First-principles data

Calculations on perovskite-phase CaTiO3 with Si occupying 1 of the Ti sites in 8 formula units (P-1, stress-free) with DFT (LDA) (remark: not checked against measurements) yield a calculated bandgap energy of 2.41 eV.

With hybrid DFT (HSE06), we obtain for the monoclinic P21/c phase of ZrO2 with 12.5% of its cations replaced by Y, one adjacent cation plane after another along the c axis of the polar phase, and 3.12% of its O atoms removed for charge neutrality (Zr28Y4O62 cell at its equilibrium lattice parameters) (remark: not checked against measurements) a calculated bandgap energy (counting any defect levels) of 5.19 eV.

Calculations on wurtzite AlN containing 50 at.% scandium relative to total cations (stress-free, single Al24Sc24N48 special quasirandom structure, collective polarization reversal through the hexagonal-BN-like intermediate) with HSE06 on r²SCAN+rVV10 geometries yield a calculated bandgap energy (at the transition state) of 2.41 eV.

Calculations on a bilayer of GaSe-type In2SSe (S-In-In-Se from the bottom) on InSe in AbbA BccB stacking (sites lettered from the bottom, anions in capitals, strained to a common lattice) with DFT (LDA) (remark: not checked against measurements) yield a calculated bandgap energy of 1.11 eV.

With DFT-PBEsol, we obtain for wurtzite AlN containing 4.17 at.% boron relative to total cations ((0001) growth plane, -3% biaxial strain, disorder represented by a single quasi-random Al46B2N48 supercell) (remark: the same calculation in HSE06 missed its lab check) a calculated bandgap energy (counting any defect levels) of 4.48 eV.

Calculations on polar orthorhombic (Pca21) ZrO2 (stress-free) with r²SCAN+rVV10 yield a calculated bandgap energy of 4.40 eV.

Calculations on wurtzite AlN containing 4.17 at.% lutetium relative to total cations (stress-free, single Al46Lu2N48 special quasirandom structure, collective polarization reversal through the hexagonal-BN-like intermediate) with HSE06 on r²SCAN+rVV10 geometries yield a calculated bandgap energy (at the transition state) of 4.42 eV.

With DD-PBE0 on r²SCAN+rVV10 geometries, we obtain for perovskite-phase SrTiO3 with Ba occupying 3 of the Sr sites in 4 formula units (lowest arrangement found, (001) film clamped to the lattice of SrVO3, space group P4mm) (remark: not checked against measurements; functionals give different forms of the perovskite cell; for one orientation of the dopants) a calculated bandgap energy of 3.53 eV.

Calculations on wurtzite Al0.67Sc0.33N with B on 16.7% of the cation sites (stress-free, one quasi-random Al24Sc16B8N48 cell, lowest unconstrained path found for polarization reversal in 48 formula units) with HSE06 on r²SCAN+rVV10 geometries yield a calculated bandgap energy (at the transition state) of 3.30 eV.

With DFT (r2SCAN), we obtain for Ce-substituted Pca2₁ ZrO2, 6.25% of cation sites (on a (111) polar-phase template at 0% epitaxial strain, in its own energetically favored orientation, one Zr30Ce2O64 quasirandom configuration) (remark: not checked against measurements) a calculated bandgap energy (counting any defect levels) of 2.32 eV.

With HSE06 on r²SCAN+rVV10 geometries, we obtain for HfO2 in the tetragonal P42/nmc phase (lattice-matched to the polar phase's (101) plane under -2% biaxial strain, in its own preferred orientation by energy) (remark: not checked against measurements) a calculated bandgap energy of 6.35 eV.

Calculations on (Zn, Ti)-codoped w-AlN with Zn on 4.17% and Ti on 4.17% of cation sites (σ = 0, single SQS configuration, Al44Zn2Ti2N48) with DFT (r2SCAN) (remark: the same calculation in HSE06 missed its lab check) yield a calculated bandgap energy (counting any defect levels) of 3.10 eV.

Calculations on HfO2 in the tetragonal P42/nmc structure with Dy replacing 6.25% of the cations, charge-balanced by vacancies on 1.56% of the O sites (σ = 0, single SQS configuration, Hf30Dy2O63) with DFT-PBEsol (remark: not checked against measurements; 4f levels left out) yield a calculated bandgap energy (counting any defect levels) of 4.39 eV.

With HSE06 on r²SCAN+rVV10 geometries, we obtain for LaLuO3 in its perovskite form (film orientation: (001), biaxial strain: +3%, SG: P21/m) (remark: not checked against measurements; 4f levels left out) a calculated bandgap energy of 6.41 eV.

With HSE06 on r²SCAN+rVV10 geometries, we obtain for Al-substituted Pbca HfO2 (antipolar orthorhombic), Al/(all cations) = 6.25%, compensating O vacancy site fraction = 1.56% (on a (001) polar-phase template at -2% epitaxial strain, in its own energetically favored orientation, one Hf30Al2O63 quasirandom configuration) (remark: not checked against measurements) a calculated bandgap energy (counting any defect levels) of 5.29 eV.

Calculations on layered hexagonal GaN with buckling suppressed by constraint (coherent with the wurtzite (0001) plane under -3% biaxial strain) with HSE06 on r²SCAN+rVV10 geometries (remark: this method missed its lab check) yield a calculated bandgap energy of 2.85 eV.

With DFT (LDA), we obtain for rutile TiO2 with 4 Ti replaced by In and 2 oxygen vacancies in a supercell of 8 formula units (lowest arrangement found, stress-free, space group Imma) (remark: not checked against measurements; the rutile cell is probably only metastable) a calculated bandgap energy of 2.65 eV.

With HSE06 on r²SCAN+rVV10 geometries, we obtain for Al0.75Sc0.25N, layered hexagonal, buckling suppressed by constraint, Y dopant on 8.33% of cation sites (wz (0001) in-plane lattice, ε∥ = +2%, 1 SQS, Al32Sc12Y4N48) (remark: this method missed its lab check) a calculated bandgap energy (counting any defect levels) of 2.59 eV.

Calculations on Er-substituted Pbca ZrO2 (antipolar orthorhombic), Er/(all cations) = 6.25%, compensating O vacancy site fraction = 1.56% (σ = 0, single SQS configuration, Zr30Er2O63) with HSE06 on r²SCAN+rVV10 geometries (remark: not checked against measurements; 4f levels left out) yield a calculated bandgap energy (counting any defect levels) of 4.92 eV.

Calculations on polar orthorhombic (Pca21) Hf0.5Zr0.5O2 with La on 6.25% of the cation sites and compensating vacancies on 1.56% of the O sites (clamped to the polar phase's (001) plane at +3% biaxial strain, in its own lowest orientation, one quasi-random Hf15Zr15La2O63 cell) with HSE06 on r²SCAN+rVV10 geometries (remark: not checked against measurements) yield a calculated bandgap energy (counting any defect levels) of 5.05 eV.

With HSE06 on r²SCAN+rVV10 geometries, we obtain for Y-substituted Pbca Hf0.5Zr0.5O2 (antipolar orthorhombic), Y/(all cations) = 6.25%, compensating O vacancy site fraction = 1.56% (on a (001) polar-phase template at +3% epitaxial strain, in its own energetically favored orientation, one Hf15Zr15Y2O63 quasirandom configuration) (remark: not checked against measurements) a calculated bandgap energy (counting any defect levels) of 5.08 eV.

With HSE06 on r²SCAN+rVV10 geometries, we obtain for wurtzite AlN with Hf on 18.8% of the cation sites and compensating vacancies on 6.25% of the cation sites (stress-free, one quasi-random Al36Hf9N48 cell, uniform polarization reversal through the layered hexagonal structure) a calculated bandgap energy (at the transition state) of 3.19 eV.

Calculations on monoclinic Hf0.5Zr0.5O2, space group P21/c, with Ga on 3.12% and Ta on 3.12% of cation sites (σ = 0, single SQS configuration, Hf15Zr15GaTaO64) with DFT-PBEsol (remark: not checked against measurements) yield a calculated bandgap energy (counting any defect levels) of 3.56 eV.

Calculations on P21/c ZrO2 doped with 12.5% Ce on cation sites, the dopants filling adjacent cation planes in turn perpendicular to the b axis of the polar phase (Zr28Ce4O64 cell at its equilibrium lattice parameters) with hybrid DFT (HSE06) (remark: not checked against measurements) yield a calculated bandgap energy (counting any defect levels) of 4.11 eV.